## YGaCu2O4 in Imm2
GGA-PBEsol results
ΔH_mix relative to YCuO2 (P63/mmc) and GaCuO2 (P63/mmc): 86.36 meV/atom
harmonic average of the effective mass of holes over crystal directions: 3.081 m₀